Simulation summary

Task: estimate the HSE06 ΔSCF on r²SCAN geometries result for the nearest metal to an H on metal at an O vacancy holding one H (charge -1; with two electrons trapped on metals) in amorphous In-Ga-Zn oxide (In:Ga:Zn = 2:1:3) (remark: not checked against measurements; a learned potential made the glass; most sites may ionize in a larger cell; some sites aren't minima in HSE06; some sites include a lasting rearrangement of the glass; most sites are probably less stable than at charge +1).
Answer: Ga 2p binding energy shift scatter (1σ, 4 sites where the selected atom is Ga) 0.22 eV, In 3d binding energy shift scatter (1σ, 8 sites where the selected atom is In) 0.41 eV and Zn 2p binding energy shift scatter (1σ, 11 sites where the selected atom is Zn) 0.27 eV

Task: estimate the HSE06 ΔSCF on r²SCAN geometries result for the nearest metal to an H on metal at an O vacancy holding one H (charge -1; with two electrons trapped on metals) in amorphous InGaZnO4 (cooled at 270 K/ps) (remark: not checked against measurements; a learned potential made the glass; most sites may ionize in a larger cell; some sites aren't minima in HSE06; some sites include a lasting rearrangement of the glass; most sites are probably less stable than at charge +1).
Answer: Ga 2p binding energy shift scatter (1σ, 14 sites where the selected atom is Ga) 0.24 eV